Calculated properties

r2SCAN meta-GGA gives a Zn atom (bonded to 4 O; 3.37 Å from the defect) at interstitial H (charge +1; as a hydroxyl; nearest metals In at 2.5 Å, In at 2.6 Å, In at 2.7 Å, Zn at 2.9 Å and Ga at 3.2 Å) in low-density amorphous InGaZnO₄ (4.75 g/cm³) (remark: such values missed their lab check; a learned potential made the glass) a ⁶⁷Zn C_Q of 27.1 MHz and an electric field gradient asymmetry parameter of 0.46.